AsAuCs₂ (#63), (001) in-plane biaxial strain of +1.5%, no out-of-plane cell relaxation
functional: DD-RSH-CAM
computed energy band gap: 1.87 eV